Computed values

LiNiRhF$_{6}$ in P4$_{2}$nm | Boltzmann equation in the hybrid HSE06 | relative coherence contribution to the lattice thermal conductivity at 300 K (HSE06): 6.13 % | mean relative phonon linewidth at 300 K (HSE06): 2.9 %
β-Si3N4 in P63/m | Boltzmann equation in the hybrid HSE06 | relative coherence contribution to the lattice thermal conductivity at 300 K (HSE06): 0.10 % | max/min LTC anisotropy at 300 K (DFT-HSE06 + BTE): 2.36 | phonon thermal conductivity κ$_{ph}$ in the direction where it is lowest, from the Boltzmann equation with HSE06 at 300 K: 137.84 W m⁻¹ K⁻¹ | mean relative phonon linewidth at 300 K (HSE06): 0.2 % | direction-averaged lattice thermal conductivity κ$_{lat}$ at 300 K from the HSE06 phonon BTE: 200.27 W m⁻¹ K⁻¹ [measured: thermal conductivity = 29 W/(m K) (ceramic, hot-pressed sintered body)]
NdBiO$_{2}$Cl$_{2}$ in P4mm | Boltzmann equation in the hybrid HSE06 | relative coherence contribution to the lattice thermal conductivity at 300 K (HSE06): 5.59 % | max/min LTC anisotropy at 300 K (DFT-HSE06 + BTE): 3.65 | phonon thermal conductivity κ$_{ph}$ in the direction where it is lowest, from the Boltzmann equation with HSE06 at 300 K: 1.02 W m⁻¹ K⁻¹ | mean relative phonon linewidth at 300 K (HSE06): 2.8 % | direction-averaged lattice thermal conductivity κ$_{lat}$ at 300 K from the HSE06 phonon BTE: 2.82 W m⁻¹ K⁻¹
CaMg$_{2}$Ga$_{2}$N$_{4}$ in Cm | Boltzmann equation in the hybrid HSE06 | relative coherence contribution to the lattice thermal conductivity at 300 K (HSE06): 2.31 % | max/min LTC anisotropy at 300 K (DFT-HSE06 + BTE): 1.92 | phonon thermal conductivity κ$_{ph}$ in the direction where it is lowest, from the Boltzmann equation with HSE06 at 300 K: 7.46 W m⁻¹ K⁻¹ | mean relative phonon linewidth at 300 K (HSE06): 1.3 % | direction-averaged lattice thermal conductivity κ$_{lat}$ at 300 K from the HSE06 phonon BTE: 10.31 W m⁻¹ K⁻¹
Mg$_{2}$GeO$_{4}$ (magnesium orthogermanate) in P$\bar{3}$m1 | Boltzmann equation in the hybrid HSE06 | relative coherence contribution to the lattice thermal conductivity at 300 K (HSE06): 7.26 % | max/min LTC anisotropy at 300 K (DFT-HSE06 + BTE): 2.08 | phonon thermal conductivity κ$_{ph}$ in the direction where it is lowest, from the Boltzmann equation with HSE06 at 300 K: 4.19 W m⁻¹ K⁻¹ | mean relative phonon linewidth at 300 K (HSE06): 2.1 % | direction-averaged lattice thermal conductivity κ$_{lat}$ at 300 K from the HSE06 phonon BTE: 5.71 W m⁻¹ K⁻¹